Computed values

1. a-Ta2O5–HfO2–ZrO2–GeO2 (25.8 mol% Ta2O5, 34 mol% HfO2, 30.2 mol% ZrO2, 10.1 mol% GeO2): r2SCAN+rVV10 (remark: a learned potential made the glass) density 7.292 g/cm³, Young's modulus 113 GPa, mean coordination of the cations 6.01, mean bond length 2.042 Å, formation energy -3.24 eV/atom
2. a-HfO2–La2O3–SiO2 (61.2 mol% HfO2, 17.6 mol% La2O3, 21.2 mol% SiO2): r2SCAN+rVV10 (remark: a learned potential made the glass) density 7.180 g/cm³, Young's modulus 99.9 GPa, mean coordination of the cations 6.13, mean bond length 2.191 Å, formation energy -3.62 eV/atom
3. a-SiO2–Al2O3–CaO (57.3 mol% SiO2, 17 mol% Al2O3, 25.7 mol% CaO): r2SCAN+rVV10 (remark: a learned potential made the glass) density 2.655 g/cm³, Young's modulus 80.3 GPa, mean coordination of the cations 4.54, mean bond length 1.900 Å, formation energy -3.15 eV/atom
4. amorphous Si95La5 oxynitride with 16% N: a learned potential density 2.604 g/cm³, number density 71.20 atoms/nm³, mean coordination of the cations 4.121
5. amorphous Sb18Te44.3S37.7: a learned potential density 4.856 g/cm³, number density 32.31 atoms/nm³, mean coordination 2.458
6. a-As27Sb6Te54.9Se12.1 (at.%): a learned potential density 5.396 g/cm³, number density 30.32 atoms/nm³, mean coordination 2.533
7. a-SnO2–ZnO–MgO–WO3 (59 mol% SnO2, 25 mol% ZnO, 10 mol% MgO, 6 mol% WO3): r2SCAN+rVV10 (remark: a learned potential made the glass) density 6.247 g/cm³, Young's modulus 116 GPa, mean coordination of the cations 5.39, mean bond length 2.036 Å, formation energy -1.86 eV/atom
8. amorphous Ti50Si37Y13 oxide: r2SCAN+rVV10 (remark: a learned potential made the glass) density 3.463 g/cm³, Young's modulus 97.7 GPa, mean coordination of the cations 5.04, mean bond length 1.898 Å, formation energy -3.23 eV/atom
9. a-Nb2O5–ZrO2–TeO2 (5.8 mol% Nb2O5, 10.6 mol% ZrO2, 83.6 mol% TeO2): r2SCAN+rVV10 (remark: a learned potential made the glass) density 5.383 g/cm³, Young's modulus 53.1 GPa, mean coordination of the cations 4.44, mean bond length 1.981 Å, formation energy -1.57 eV/atom
10. a-B2O3–SiO2–Y2O3 (48.9 mol% B2O3, 47.3 mol% SiO2, 3.8 mol% Y2O3): r2SCAN+rVV10 (remark: a learned potential made the glass) density 2.159 g/cm³, Young's modulus 34.4 GPa, mean coordination of the cations 3.46, mean bond length 1.538 Å, formation energy -2.73 eV/atom
11. a-Y2O3–La2O3–HfO2 (29.1 mol% Y2O3, 28.3 mol% La2O3, 42.5 mol% HfO2): r2SCAN+rVV10 (remark: a learned potential made the glass) density 6.709 g/cm³, Young's modulus 106 GPa, mean coordination of the cations 6.40, mean bond length 2.316 Å, formation energy -3.78 eV/atom
12. amorphous Si60Al24Ti10La6 oxide: a learned potential density 2.613 g/cm³, number density 67.93 atoms/nm³, mean coordination of the cations 4.254
13. a-Si0.84Al0.16O0.81N0.74: r2SCAN+rVV10 (remark: a learned potential made the glass) density 2.856 g/cm³, Young's modulus 173 GPa, mean coordination of the cations 4.04, mean bond length 1.715 Å, formation energy -1.98 eV/atom
14. a-La2O3–Nb2O5–HfO2 (51.9 mol% La2O3, 33.3 mol% Nb2O5, 14.8 mol% HfO2): r2SCAN+rVV10 (remark: a learned potential made the glass) density 5.983 g/cm³, Young's modulus 84.9 GPa, mean coordination of the cations 6.65, mean bond length 2.302 Å, formation energy -3.47 eV/atom
15. Fe52Co29Zr14Ta5 amorphous alloy (at.%): r2SCAN (remark: a learned potential made the glass) density 8.409 g/cm³, mean coordination 12.5, mean bond length 2.669 Å, formation energy 0.0254 eV/atom
16. a-HfO0.82N0.79: r2SCAN+rVV10 (remark: a learned potential made the glass) density 10.11 g/cm³, Young's modulus 167 GPa, mean coordination of the cations 5.89, mean bond length 2.135 Å, formation energy -2.72 eV/atom